DFT results

Calculations on marcasite-type cobalt diantimonide (-1% uniaxial strain along [010]) with DFT (PBE) yield a density of states within about 0.2 eV of the Fermi level of 0.319 states/eV per atom.

With DFT (PBEsol), we obtain for FeNbO2Se2 (Cmmm) (on the lattice of AlNbO2Se2) (remark: doubtful) a density of states within about 0.2 eV of the Fermi level of 0.559 states/eV per atom.

Calculations on ZrSi2 (Fddd) with rSCAN yield a density of states within about 0.2 eV of the Fermi level of 0.311 states/eV per atom.

Calculations on rock-salt hafnium nitride (+3.6% biaxial strain in the (111) plane, other dimensions held) with DFT (PBEsol) yield a density of states within about 0.2 eV of the Fermi level of 0.322 states/eV per atom, a mean Fermi velocity of 10.26 10⁵ m/s and a mean in-plane stress, positive in tension of 20.17 GPa.

Calculations on ordered Hf0.25Ti0.75Si (Pmmm) with DFT (PBE) yield a density of states within about 0.2 eV of the Fermi level of 0.577 states/eV per atom.

Calculations on NbAg (P4/nmm) (+1% biaxial strain in the (001) plane, other dimensions held) with MS2 yield a density of states within about 0.2 eV of the Fermi level of 0.758 states/eV per atom and a mean Fermi velocity of 4.102 10⁵ m/s.

With DFT-LDA, we obtain for Cu3In3Sn2 (P4mm) a density of states within about 0.2 eV of the Fermi level of 0.410 states/eV per atom.

Calculations on nickel germanide (F-43m) with DFT (PBE) yield a density of states within about 0.2 eV of the Fermi level of 0.545 states/eV per atom, a mean Fermi velocity of 7.597 10⁵ m/s and an energy relative to the Pm-3m structure of 337.3 meV/atom.

With DFT (PBE), we obtain for TaNb2N3 (Cm) (-0.8% biaxial strain in the (001) plane) a density of states within about 0.2 eV of the Fermi level of 0.087 states/eV per atom.

Calculations on NiPb2 (Pnnm) with RPBE yield a density of states within about 0.2 eV of the Fermi level of 0.582 states/eV per atom.

Calculations on BeGeBi2 (P3m1) with DFT (PBEsol) yield a density of states within about 0.2 eV of the Fermi level of 0.190 states/eV per atom and a mean Fermi velocity of 5.219 10⁵ m/s.

Calculations on Sc2PtLi (Fm-3m) (on the lattice of Sc2PtGa) with DFT-LDA yield a density of states within about 0.2 eV of the Fermi level of 0.679 states/eV per atom and a mean Fermi velocity of 2.507 10⁵ m/s.

With DFT-LDA, we obtain for selenium (C2/m) (remark: doubtful) a density of states within about 0.2 eV of the Fermi level of 0.161 states/eV per atom and a mean Fermi velocity of 5.741 10⁵ m/s.

With DFT (PBEsol), we obtain for LaPt3Ga2 (P6/mmm) (+2% biaxial strain in the (0001) plane) a density of states within about 0.2 eV of the Fermi level of 0.366 states/eV per atom, an energy relative to the unstrained cell of 12.15 meV/atom and a mean in-plane stress, positive in tension of 5.141 GPa.

Calculations on NbMoCN (P3m1) with DFT (PBE) yield a density of states within about 0.2 eV of the Fermi level of 0.311 states/eV per atom, a mean Fermi velocity of 3.324 10⁵ m/s, a Drude plasma energy (mean over directions) of 3.393 eV, a Drude plasma energy (in the basal plane) of 3.533 eV, a Drude plasma energy (along c) of 3.094 eV and a resistivity times mean free path, ρλ (mean over directions) of 21.09 10⁻¹⁶ Ω m².

With AM05, we obtain for dihafnium nitride (P4_2/mnm) (+2.4% biaxial strain in the (001) plane) a density of states within about 0.2 eV of the Fermi level of 0.427 states/eV per atom.